{"compound": "gaseous Ni(CO)2(OH2)⁺", "system": "doublet, cation of: aquadicarbonylnickel", "method": "ωB97X-D3(BJ)", "Hirshfeld charge on the Ni atom [e]": 0.28, "least positive Hirshfeld charge on one carbonyl ligand [e]": 0.20, "most positive Hirshfeld charge on one carbonyl ligand [e]": 0.21, "Hirshfeld charge on the aqua ligand [e]": 0.31, "Hirshfeld spin population on the Ni atom": 0.92, "lowest Hirshfeld spin population on one carbonyl ligand": 0.02}
{"compound": "gaseous Ni(acac)2⁻", "system": "doublet, anion of: bis(acetylacetonato)nickel", "method": "ωB97X-D3(BJ)", "Hirshfeld charge on the Ni atom [e]": 0.06, "Hirshfeld charge on each acetylacetonato ligand [e]": -0.53, "Hirshfeld spin population on the Ni atom": 0.93, "Hirshfeld spin population on each acetylacetonato ligand": 0.04}
{"compound": "gaseous Ni(CO)4", "system": "name: tetracarbonylnickel", "method": "ωB97X-D3(BJ)", "Hirshfeld charge on the Ni atom [e]": -0.06, "Hirshfeld charge on each carbonyl ligand [e]": 0.01}
{"compound": "gaseous Ni(NH2)⁺", "system": "triplet, cation of: amidonickel", "method": "ωB97X-D3(BJ)", "Hirshfeld charge on the Ni atom [e]": 0.77, "Hirshfeld charge on the amido ligand [e]": 0.23, "Hirshfeld spin population on the Ni atom": 1.31, "Hirshfeld spin population on the amido ligand": 0.69}
{"compound": "gaseous NiHCl⁺", "system": "doublet, rearranged, cation of: chlorohydridonickel", "method": "ωB97X-D3(BJ)", "Hirshfeld charge on the Ni atom [e]": 0.64, "Hirshfeld charge on the H atom [e]": 0.20, "Hirshfeld charge on the Cl atom [e]": 0.16, "Hirshfeld spin population on the Ni atom": 0.98, "Hirshfeld spin population on the H atom": 0.00, "Hirshfeld spin population on the Cl atom": 0.01}
{"compound": "gaseous Ni(MeCp)(OH)⁻", "system": "doublet, anion of: hydroxo(methylcyclopentadienyl)nickel", "method": "ωB97X-D3(BJ)", "Hirshfeld charge on the Ni atom [e]": 0.04, "Hirshfeld charge on the methylcyclopentadienyl ligand [e]": -0.61, "Hirshfeld charge on the hydroxo ligand [e]": -0.42, "Hirshfeld spin population on the Ni atom": 0.91, "Hirshfeld spin population on the methylcyclopentadienyl ligand": 0.04, "Hirshfeld spin population on the hydroxo ligand": 0.05}
{"compound": "gaseous NiCl2(NHMe2)⁺", "system": "quartet, in loosely held pieces, cation of: dichloro(dimethylamine)nickel", "method": "ωB97X-D3(BJ)", "remark": "a ground state's spin is unsure", "Hirshfeld charge on the Ni atom [e]": 0.49, "Hirshfeld charge on each Cl atom [e]": -0.17, "Hirshfeld spin population on the Ni atom": 1.67, "lowest Hirshfeld spin population on one Cl atom": 0.14, "highest Hirshfeld spin population on one Cl atom": 0.19}
{"compound": "gaseous NiCl2(NMe3)⁺", "system": "quartet, in loosely held pieces, cation of: dichloro(trimethylamine)nickel", "method": "ωB97X-D3(BJ)", "Hirshfeld charge on the Ni atom [e]": 0.45, "least positive Hirshfeld charge on one Cl atom [e]": -0.24, "most positive Hirshfeld charge on one Cl atom [e]": -0.13, "Hirshfeld spin population on the Ni atom": 1.65, "lowest Hirshfeld spin population on one Cl atom": 0.11, "highest Hirshfeld spin population on one Cl atom": 0.24}
{"compound": "gaseous Ni(MeCp)F⁻", "system": "doublet, anion of: fluoro(methylcyclopentadienyl)nickel", "method": "ωB97X-D3(BJ)", "Hirshfeld charge on the Ni atom [e]": 0.05, "Hirshfeld charge on the methylcyclopentadienyl ligand [e]": -0.59, "Hirshfeld charge on the F atom [e]": -0.46, "Hirshfeld spin population on the Ni atom": 0.93, "Hirshfeld spin population on the methylcyclopentadienyl ligand": 0.04, "Hirshfeld spin population on the F atom": 0.03}
{"compound": "gaseous Ni(OH)(Me-amd)", "system": "name: (N,N'-dimethylacetamidinato)(hydroxo)nickel", "method": "ωB97X-D3(BJ)", "Hirshfeld charge on the Ni atom [e]": 0.40, "Hirshfeld charge on the hydroxo ligand [e]": -0.28, "Hirshfeld charge on the N,N'-dimethylacetamidinato ligand [e]": -0.11, "Hirshfeld spin population on the Ni atom": 1.64, "Hirshfeld spin population on the hydroxo ligand": 0.17, "Hirshfeld spin population on the N,N'-dimethylacetamidinato ligand": 0.19}